Calculated properties

[HSE] BaZrPbO₅ (No. 15), +1% biaxial strain parallel to (100): calculated lowest direct band-gap energy E_dir = 2.668 eV, strain energy E_s = 1.956 meV per atom, average in-plane normal stress (+ tensile, − compressive) = 2.096 GPa